* Ti2Sn3Se10 in C2/m: MS1 computed band gap 0.00 eV
* NiAgCu2Al6 (11-20) in P3m1, 6.2 Å thick layer: GGA-PBEsol computed band gap 0.00 eV
* BaMg2Ge2 (100) in I4/mmm, 6.9 Å thick layer: HSE03+SOC computed band gap 0.00 eV
* V2CS2 in P-3m1, 2D sheet, layer count 2: r²SCAN computed band gap 0.00 eV
* Mg3WN4 in C2/m: HSE06 computed band gap 2.99 eV
* Au4ZnHgGe2S8 in Pm: rMS-RPBEl computed band gap 0.98 eV
* HfCu2Si2 in I4/mmm: rev-vdW-DF2 computed band gap 0.00 eV
* Nb8Pb in I4/mmm: r²SCAN computed band gap 0.00 eV